Simulation summary

Compound; Space group; Case; Method; Remark; Result
hexagonal WTiSi2; P-6m2; -; r²SCAN; -; atomic volume 14.8 A^3/atom
1T-PtSe2; P-3m1; -; optB88-vdW; doubtful; "density of states N(E) averaged over approximately EF ± 0.2 eV 0.188 states/eV per atom; mean Fermi speed 3.456 10⁵ m/s"
rhombohedral LuYAl2O6; R32; +2% equibiaxial strain in (0001), other strain components zero; GGA-PBE; -; calculated band gap Eg 4.83 eV
Ag3Zn3Sn2; Pmm2; -; GGA-PBEsol; -; atomic volume 18.3 A^3/atom